| formula | symmetry | system | theory | remark | average electron effective mass [m_0] | observed |
|---|---|---|---|---|---|---|
| chalcopyrite CuAlS2 | I-42d | +1% biaxial strain in the (001) plane | HSE06 | - | 0.30 | unstrained CuAlS2 (I-42d): electron mass 0.12 m_e (single crystal, exciton reflectivity analysis) |
| C9H6CrO3 | P21/m | at 3 GPa | rVV10 | - | 2.16 | - |
| tetragonal Li₂SrGeSe₄ | No. 121 | external pressure of 1 GPa | PBEsol | - | 0.35 | - |
| trigonal RbLiGeF₆ | No. 149 | - | r2SCAN | - | 0.69 | - |
| Na3NO3Se | R3c | - | HLE17 | - | 0.67 | - |
| monoclinic RbAlP | No. 12 | - | GLLB-SC | - | 0.53 | - |
| β-tetrathiafulvalene (C₆H₄S₄) | - | external pressure of 0.5 GPa | r²SCAN+rVV10 | doubtful | 2.58 | - |
| orthorhombic Ba₂TaNbO₇ | No. 38 | - | r2SCAN | - | 0.96 | - |
| tetragonal Y₃Sc₂In₂N₇ | No. 139 | - | r2SCAN | - | 0.27 | - |
| monoclinic Ca₂ScAgS₄ | No. 10 | +1.2% uniaxial strain parallel to [100] | r2SCAN | doubtful | 0.62 | - |
| monoclinic CH₇N₇O₄ | No. 7 | - | r²SCAN+D3(BJ) | doubtful | 6.59 | - |
| rhombohedral LiAuBr₂ | No. 166 | - | PBEsol | - | 0.40 | - |
| HgTl2PbBr4 | C2/m | -1.5% biaxial strain in the (100) plane, other dimensions held | PBEsol | - | 0.28 | - |
| C3H5AuFN | P21/m | - | HISS | doubtful | 1.48 | - |
| InSe | - | atomically thin sheet, uniaxial strain εxx = +1.6%, x ∥ shortest lattice vector | GLLB-SC | - | 0.20 | - |
| Na2PbI4 | Imma | - | BEEF-vdW | - | 0.22 | - |
| CO2 | Pbcn | at 4.5 GPa | HSE06+D3 | - | 0.75 | - |
| monoclinic Ga₆AlInAs₇Sb | No. 8 | - | PBEsol | doubtful: the gap is so narrow that the bands may be inverted | 0.03 | - |
| Cu2MoO4 | C2/c | - | r2SCAN | - | 0.90 | - |
| Al6N5As | R3 | +0.5% biaxial strain in the (0001) plane | TASK | - | 0.28 | - |
| BaAl2TiO6 | P4/mmm | - | TASK | - | 1.26 | - |
| monoclinic HfZr₂PtS₈ | No. 10 | - | r²SCAN+D3(BJ) | - | 0.81 | - |
| β-Ge₃N₄ | No. 176 | (112̄0) in-plane biaxial strain of +3% | HSE06 | - | 0.25 | - |
| monoclinic C₂H₆Hg | No. 14 | - | GLLB-SC | - | 1.36 | - |